Simulation summary

HLE17 predicts that stannite Cu2CdSiTe4 (uniaxially strained by -3% along [100]) has a calculated lowest direct bandgap of 0.858 eV.
PET-OMAD-S (machine-learned potential) predicts that La1 P1 Pt1 (P-6m2) has a lowest optical-branch frequency at the BZ center (negative for an imaginary mode) of 93.11 cm^-1.